Simulation summary

| crystal | theory | shortest C–Mo bond length between adsorbate and surface [Å] | shortest O–Mo bond length between adsorbate and surface [Å] | carbon–carbon bond length in the adsorbate [Å] | maximum C-O bond length within the adsorbate [Å] |
|---|---|---|---|---|---|
| CC(O)O/Mo(321) adsorption system | rev-vdW-DF2 | 2.15 | 2.09 | 1.43 | 1.38 |